MnPd3Cu [C2/c]
functional: r2SCAN meta-GGA
main component V$_{zz}$ of the EFG tensor at Mn: -1.67 ×10²¹ V/m²
η of the EFG at Mn: 0.32
abs(C$_Q$) for Mn: 13.3 MHz
highest Mn NQR frequency: 3.92 MHz
main component V$_{zz}$ of the EFG tensor at Cu: -1.87 ×10²¹ V/m²
η of the EFG at Cu: 0.13

adamantane (C$_{10}$H$_{16}$) [P$\bar{4}$2$_1$c, #114]
functional: r2SCAN+rVV10
electron density-of-states effective mass: 0.55 m_0
300 K effective density of conduction-band states N$_C$: 1e+19 cm⁻³
energy of the next conduction band above the lowest one: 1.36 eV
hole mass: 3.2 m_0
DOS effective mass m*$_{DOS}$ (holes): 4.6 m_0
hole effective density of states (Nv) at 300 K: 2.5e+20 cm⁻³

In$_2$PbTlBr$_6$ [R3, #146]
functional: r2SCAN+rVV10
ΔH$_f$: -0.8 eV atom⁻¹

Li2BaMg2Si2 [R-3m]
functional: r2SCAN meta-GGA
orbital-resolved DOS at E$_F$ for Ba 5d (eV⁻¹ per Ba atom): 0.16
orbital-resolved DOS at E$_F$ for Si 3p (eV⁻¹ per Si atom): 0.089

CsCaN$_3$O$_6$ [R3, #146]
functional: r2SCAN meta-GGA
n(Cs 5p) per atom summed over filled states: 6.0
VBM-referenced center of mass of the occupied Cs 5p partial DOS: -6.15 eV
n(N 2p) per atom summed over filled states: 2.6
VBM-referenced center of mass of the occupied N 2p partial DOS: -5.98 eV
n(O 2p) per atom summed over filled states: 4.5
VBM-referenced center of mass of the occupied O 2p partial DOS: -3.61 eV

AuO [P2$_1$/c, #14]
functional: r2SCAN+rVV10
ΔH$_f$: -0.1 eV atom⁻¹

tetragonal RhTcGdSi2 [I-4m2]
functional: r2SCAN meta-GGA
σ$_{abs}$/V for a small spherical nanoparticle in water at λ = 400–700 nm: 17 μm²/μm³
σ$_{abs}$/V for a small spherical nanoparticle in water at λ = 700–1350 nm: 6.4 μm²/μm³

C26H20N2O4S4 [P-1]
functional: r2SCAN+rVV10
cell volume per atom: 10 Å3/atom